Formula & Space group & Theory & Mean electron mass [electron masses] \\
\hline
monoclinic barium yttrium copper telluride BaYCuTe3 & P21/m & r2SCAN+rVV10 & 0.45 \\
tetragonal RbZn4As2P & P4/mmm & r2SCAN meta-GGA & 0.24 \\
monoclinic cerium manganese oxide Ce4Mn4O11 & Pm & r2SCAN+U & 0.97 \\
tetragonal ordered Mg0.5Zn0.5SiP2 & I-4 & r2SCAN meta-GGA & 0.36 \\
trigonal rubidium gadolinium indium oxide Rb2GdInO4 & P-3m1 & r2SCAN meta-GGA & 0.50 \\
monoclinic C13H14N2O2S & P21 & r2SCAN+rVV10 & 2.40 \\
NbI2Br2 & Immm & r2SCAN+rVV10 & 2.00 \\
Co2NpBr8 & C2/m & r2SCAN+U+rVV10 & 19.00 \\